## Sn4TeS7 in P3m1, +3% biaxial strain in the (0001) plane, other dimensions held
HSE06+D3(BJ) results
conduction-band effective mass: 0.48 m₀

## C7H10O5 in P21
LDA results
conduction-band effective mass: 3.71 m₀

## Cs2La2OSe3 in P3m1
HSE06 results
conduction-band effective mass: 0.65 m₀

## LiCa2AgCl6 in R3, at 2 GPa
LAK results
conduction-band effective mass: 0.51 m₀

## orthorhombic BaTiO3, shear strain of +3% between the [010] and [100] directions
mTASK results
conduction-band effective mass: 0.88 m₀
experiment: unstrained BaTiO3 (P4mm): electron mass = 6.5 m_e

## rhombohedral CsLaS2 in R-3m, No. 166, -0.8% (11-20) biaxial strain
r²SCAN results
remark: doubtful
conduction-band effective mass: 0.57 m₀

## 3C-SiC in F-43m, -1% biaxial strain in the (111) plane
GLLB-SC results
conduction-band effective mass: 0.30 m₀
experiment: unstrained SiC (zincblende, F-43m): electron mass = 0.31 m_e

## tetragonal K2CaH4 in I4/mmm, No. 139
LDA results
conduction-band effective mass: 0.93 m₀

## cubic Zn4STe3 in P-43m, No. 215
LDA results
remark: doubtful
conduction-band effective mass: 0.24 m₀

## C6H8N2O2 in P21/c
PBEsol+D3 results
conduction-band effective mass: 2.22 m₀

## Hf2RuPdAs2 in I-42d
PBEsol results
remark: doubtful: the gap is so narrow that the bands may be inverted
conduction-band effective mass: 0.15 m₀

## rhombohedral ZnGeS3 in R-3, No. 148
r²SCAN results
conduction-band effective mass: 0.16 m₀

## monoclinic Sn3O4 in P2_1/c, No. 14
rev-vdW-DF2 results
conduction-band effective mass: 0.58 m₀

## triclinic C10H15N3O8 in P1, No. 1
LDA results
remark: doubtful
conduction-band effective mass: 4.34 m₀

## Zn4O3S in I-42m, +1.6% uniaxial strain along [110]
HSE06 results
conduction-band effective mass: 0.21 m₀

## alpha-quartz GeO2 in P3121, +0.75% uniaxial strain along [1-100]
HSE06 results
conduction-band effective mass: 0.42 m₀

## MgIn2Se2Te2 in C2
r²SCAN results
conduction-band effective mass: 0.19 m₀

## rhombohedral RbK4CuAs2 in R-3m, No. 166, lattice fixed to that of RbK4CuSb2
AK13 results
conduction-band effective mass: 0.48 m₀

## trigonal GaScN2 in P-3m1, No. 164
LDA results
conduction-band effective mass: 0.24 m₀

## orthorhombic Rb2TlPO4 in Imm2, No. 44
r²SCAN results
conduction-band effective mass: 1.12 m₀

## monoclinic Pb3Ge5Se2Te6 in Cm, No. 8, uniaxially strained by -0.5% along [100]
LAK results
conduction-band effective mass: 0.43 m₀

## rhombohedral CaTe in R-3m, No. 166
HSE12s results
remark: doubtful
conduction-band effective mass: 0.28 m₀

## monoclinic Cs2HgSe2 in C2/m, No. 12, +2.4% equibiaxial strain in (001), other strain components zero
r²SCAN results
conduction-band effective mass: 0.41 m₀

## monoclinic HgZn3SSe3 in Cm, No. 8, +1.2% (001) biaxial strain
PBEsol results
conduction-band effective mass: 0.06 m₀

## triclinic C8H6N2O2Se4 in P-1, No. 2, -0.8% (100) biaxial strain
mTASK results
remark: doubtful
conduction-band effective mass: 0.87 m₀

## orthorhombic AlO in Imm2, No. 44, -2% (010) biaxial strain
LAK results
conduction-band effective mass: 0.68 m₀

## cubic BeHg3S4 in P-43m, No. 215
HSE06 results
conduction-band effective mass: 0.14 m₀

## triclinic C12H14N4O6Hg in P-1, No. 2
r2SCAN+D3(BJ) results
conduction-band effective mass: 1.66 m₀

## rhombohedral Bi6O8Se in R-3, No. 148
WC results
conduction-band effective mass: 0.49 m₀

## rhombohedral VS2H in R3m, No. 160
LDA results
conduction-band effective mass: 0.89 m₀

## rhombohedral Cu3NbS3Se in R3m, No. 160
PBEsol results
conduction-band effective mass: 1.16 m₀

## BeO2 in Pa-3
PBEsol results
conduction-band effective mass: 1.69 m₀